{"formula": "clean (-111)-oriented monoclinic ZrO2 surface", "case": "F atom (bonded to Zr of the surface) of reacted SiMe3F (split into C3H9Si (on O) and F (on Zr)), θ = 0.75 nm⁻²", "xc": "HSE06 ΔSCF on r²SCAN+rVV10 geometries", "remark": "not checked against measurements; other products may be lower", "core-level F 1s binding-energy shift (relative to F bonded to Si in gaseous SiMe3F) [eV]": -2.86}
{"formula": "GaAs(110), clean surface", "case": "band of the As-Si stretch of Si bonded to As and three C (one mode per cell) at the reacting site after the step SiMe3(NMe2) → SiMe3* + NMe2*, simulation cell of 1.4 nm²", "xc": "rev-vdW-DF2", "remark": "not checked against measurements; the product may have lower forms", "integrated IR absorption intensity per cell, polarised along the surface normal [km/mol]": 7.5}
{"formula": "a-InZnO (In:Zn = 1:2)", "case": "O atom (neighbours Zn at 1.96 Å (which has 4 O), Zn at 2.09 Å (4 O), Zn at 2.10 Å (4 O), In at 2.21 Å (5 O); 3.03 Å from the defect) at an O vacancy (charge +2; the missing O was bonded to 4 Zn; nearest metals Zn at 2.0 Å, Zn at 2.4 Å, Zn at 2.8 Å, Zn at 2.8 Å and Zn at 3.1 Å), 1 eV broadening applied, energy calibrant: measured ZnO peak", "xc": "LAK with a full core hole on r²SCAN geometries", "remark": "such values missed their lab check; a learned potential made the glass; includes a lasting rearrangement of the glass", "O K-edge XANES onset energy at σ = 0.25 Mb [eV]": 531.50, "centre of gravity of the oxygen K-edge X-ray absorption spectrum over 528–548 eV [eV]": 538.22, "X-ray absorption peak energy Ep (O K edge, 1st of 4 peaks) [eV]": 533.6, "position of the 2nd of 4 oxygen K-edge absorption peaks [eV]": 537.1, "energy position of peak 3 of 4 in the O K-edge absorption spectrum [eV]": 542.8, "X-ray absorption peak energy Ep (O K edge, 4th of 4 peaks) [eV]": 545.2}
{"formula": "Pd atom dissolved interstitially in amorphous Ti42Si8N50", "case": "relaxed from the largest voids, site-averaged", "xc": "DFT-r2SCAN", "remark": "this method missed its lab check; a learned potential made the glass; the glass settled further at some sites; single hops understate the barrier to diffusion", "minimum single-hop barrier [eV]": 1.59}
{"formula": "a C dangling bond (backed by three Si, a C adatom over a second-layer C) with added H near the interface of nitrided SiO2 on the polar faces of 4H-SiC", "case": "0.4 Å into the amorphous SiO2 from interface 1, the Si face, (0001), of 4H-SiC against nitrided SiO2", "xc": "DFT-HSE06", "remark": "one site in one model; shallow levels aren't counted; a lower structure may be missing; the defect moves or rebonds away from this site; a nearby site is lower; a lower state of another sort isn't counted", "stable charge state at the VBM of 4H-SiC [e]": 2, "thermodynamically stable charge state with the Fermi level at the 4H-SiC CBM [e]": 0.00}
{"formula": "periclase (magnesium oxide)", "case": "Pd_Mg defect, charge +1, spin 1/2, about D4h symmetry, nucleus: Mg with 6 O at 2.07 to 2.15 Å, 3.01 Å from the atom with the most spin, mean of 8 alike", "xc": "r²SCAN on HSE06 geometries", "²⁵Mg nuclear quadrupole coupling constant [MHz]": 1.88, "spin-up minus spin-down electron count in the atom's Voronoi cell [electrons]": -0.002}
{"formula": "α-cristobalite SiO2(101) surface with 4.9 single silanol groups/nm²", "case": "reaction O-H* + B(NMe2)3 → O-B(NMe2)2* + HNMe2 (first ligand exchange), simulation cell of area 1.63 nm²", "xc": "r²SCAN+rVV10", "length of the newly formed B–O bond in the product [Å]": 1.42}
{"formula": "reaction Cu(acac)2* → Cu(acac)* + acac* on Al-terminated θ-CuAl2(001)", "case": "acac: acetylacetonate", "xc": "harmonic transition-state theory on optB88-vdW//rev-vdW-DF2", "remark": "the same calculation in rev-vdW-DF2 missed its lab check on barriers; the surface itself rearranges; the saddle has no imaginary mode on a rigid slab; it probably has a faster way to split; an earlier saddle may be higher", "log10(k1/s⁻¹), forward step, T = 200 °C": 8.2, "log10(k1/s⁻¹), forward step, T = 300 °C": 9.0, "log10(k1/s⁻¹), forward step, T = 400 °C": 9.6}